Within transition-state theory on rev-vdW-DF2//r2SCAN+rVV10 (no better than guessing on published processes), the initial uptake of (benzene)(1,3-cyclohexadiene)ruthenium after the inhibitor aniline (100 Pa; a layer with a one-molecule gap in each cell wherever it stays) on clean Ru(0001) compared with amorphous SiO2 with an OH density of 4.1 nm⁻² (precursor pressure at the surface 10 Pa) (remark: this method missed its lab check on sticking probabilities; first steps on ideal surfaces, not a film's selectivity; one patch of a glass that a learned potential made; the limits are for a further step that takes 1 s or no time; the slab has a lower form; this approach missed its lab check on selectivity; uptake on Ru(0001) may be too high; uptake on SiO2 may be too low) is found to have a lower limit of log10 of the uptake-rate ratio Ru(0001)/SiO2 at 150 °C of 2.7, a lower limit of log10 of the uptake-rate ratio Ru(0001)/SiO2 at 250 °C of 3.2, a lower limit of log10 of the uptake-rate ratio Ru(0001)/SiO2 at 350 °C of 3.6, a log10(uptake rate on Ru(0001) / uptake rate on SiO2) at 150 °C, upper limit of 6.0, a log10(uptake rate on Ru(0001) / uptake rate on SiO2) at 250 °C, upper limit of 8.6 and a log10(uptake rate on Ru(0001) / uptake rate on SiO2) at 350 °C, upper limit of 10.3.